Task: estimate the PBEsol on HSE06 bands+SOC result for BSe (R-3m) (+1% biaxial strain in the (0001) plane).
Answer: isotropically averaged electron mobility μe at 300 K 404.4 cm² V⁻¹ s⁻¹, average in-plane electron mobility at 300 K (strain plane) 440.7 cm² V⁻¹ s⁻¹, electron mobility μ⊥ (perpendicular to the strained plane, T = 300 K) 331.9 cm² V⁻¹ s⁻¹ and in-plane averaged hole mobility μh (strained plane, T = 300 K) 227.9 cm² V⁻¹ s⁻¹